DFT results

- trigonal S (space group #152): LDA (remark: doubtful: it relaxed to a cell whose proportions differ from the given one's by over 8%) calculated band gap 1.28 eV; vs experimental value: S (native sulfur, Fddd): band gap = 2.6 eV (approximate)